DFT results

Task: estimate the LAK on r2SCAN geometries result for an In atom (bonded to 6 O; 2.71 Å from the defect) at interstitial H (charge +1; as a hydroxyl; nearest metals In at 2.7 Å, In at 2.7 Å, In at 2.7 Å, In at 3.2 Å and In at 3.8 Å) in amorphous In2O3 (remark: such values missed their lab check, which had only other elements; a learned potential made the glass; the structure isn't a minimum in HSE06).
Answer: ¹¹⁵In quadrupolar coupling constant C_Q 146 MHz

Q: What does r2SCAN give for an In atom (bonded to 5 O; to 6 O without the defect; 2.41 Å from the defect) at an O vacancy holding one H (charge -1; as H on metal; the missing O was bonded to 1 In, 2 Ga and 1 Zn; nearest metals Ga at 1.5 Å, Zn at 1.7 Å, In at 2.4 Å, Ga at 2.5 Å and Ga at 2.9 Å) in a-InGaZnO4 (remark: such values missed their lab check, which had only other elements; a learned potential made the glass; it may ionize in a larger cell; metals trap two of the electrons, and in HSE06 such forms are almost never as stable as charge +1)?
A: The ¹¹⁵In quadrupolar coupling constant C_Q is 266 MHz and the electric field gradient asymmetry parameter is 0.05.

Task: estimate the HSE06 on r2SCAN geometries result for an In atom (bonded to 5 O; 3.86 Å from the defect) at an O vacancy holding two H (charge 0; as two H on metals; the missing O was bonded to 4 In; nearest metals In at 2.1 Å, In at 2.2 Å, In at 2.5 Å, In at 2.5 Å and Ga at 3.6 Å) in amorphous In-Ga-Zn oxide (In:Ga:Zn = 3:1:2) (remark: such values missed their lab check, which had only other elements; a learned potential made the glass).
Answer: ¹¹⁵In quadrupolar coupling constant C_Q -193 MHz

Q: What does HSE06 on r2SCAN geometries give for an In atom (bonded to 5 O; 2.50 Å from the defect) at an O vacancy (charge +2; the missing O was bonded to 2 In and 2 Ga; nearest metals Ga at 1.7 Å, Ga at 2.2 Å, In at 2.5 Å, In at 2.9 Å and Ga at 3.1 Å) in amorphous oxide of In and Ga in the atomic ratio 1:5 (remark: such values missed their lab check, which had only other elements; a learned potential made the glass; includes a lasting rearrangement of the glass)?
A: The ¹¹⁵In quadrupolar coupling constant C_Q is 190 MHz.